* amorphous InGaZnO4 (cooled at 270 K/ps), In atom (bonded to 5 O; 3.39 Å from the defect) at interstitial H (charge -1; as a hydroxyl; nearest metals Zn at 2.4 Å, Zn at 2.5 Å, Ga at 2.5 Å, Zn at 2.9 Å and Zn at 3.1 Å): LAK on r²SCAN geometries (remark: such values missed their lab check, which had only other elements; a learned potential made the glass; metals trap two of the electrons, and in HSE06 such forms are almost never as stable as charge +1) quadrupole coupling C_Q of ¹¹⁵In -144 MHz
* amorphous In2O3, In atom (with a share of the trapped electrons; neighbours O at 2.15, 2.23, 2.24, 2.36 and 2.36 Å; nearest metal In at 2.85 Å; 3.03 Å from the defect) at interstitial H (charge -1; as a hydroxyl; nearest metals In at 2.2 Å, In at 2.4 Å, In at 2.5 Å, In at 3.0 Å and In at 3.4 Å): r2SCAN (remark: such values missed their lab check, which had only other elements; a learned potential made the glass; it may ionize in a larger cell; metals trap two of the electrons, and in HSE06 such forms are almost never as stable as charge +1) quadrupole coupling C_Q of ¹¹⁵In -63 MHz, field-gradient asymmetry η 0.84
* In-Ga-Zn oxide (amorphous, 2:2:1 metal atomic ratio), In atom (bonded to 6 O at 2.06 to 2.43 Å), pristine, quenched model 6: LAK on r²SCAN geometries (remark: such values missed their lab check, which had only other elements; a learned potential made the glass) quadrupole coupling C_Q of ¹¹⁵In -275 MHz
* amorphous In-Ga-Zn oxide (In:Ga:Zn = 1:2:1), In atom (bonded to 6 O; 3.54 Å from the defect) at an O vacancy holding two H (charge 0; as two H on metals; the missing O was bonded to 1 Ga and 3 Zn; nearest metals Zn at 1.7 Å, Zn at 1.9 Å, Zn at 1.9 Å, Ga at 2.4 Å and In at 3.5 Å): r2SCAN (remark: such values missed their lab check, which had only other elements; a learned potential made the glass; includes a lasting rearrangement of the glass) quadrupole coupling C_Q of ¹¹⁵In 110 MHz, field-gradient asymmetry η 0.65